DFT results

| Crystal | Symmetry | System | Theory | Remark | Result |
|---|---|---|---|---|---|
| tetragonal Mg2PbSiSb4 | I-4, no. 82 | +0.8% (001) biaxial strain | vdW-DF2 | - | volume 36.8 Å^3/atom |
| tetragonal ordered LiMg0.5Zn0.25Cd0.25As | I-42m, no. 121 | - | HSE | - | calculated Eg 1.70 eV |
| Mn2CdZnO4 | I-42m | - | LDA | not the ground state; doubtful: it includes the strain energy of another functional's geometry | E_f -1.29 eV atom⁻¹ |
| monoclinic Sr6Bi3IBr2 | C2/m, no. 12 | +1.5% (001) biaxial strain | HSE | - | frequency of the lowest Γ-point optical mode (negative values denote imaginary frequencies) 11.84 1/cm |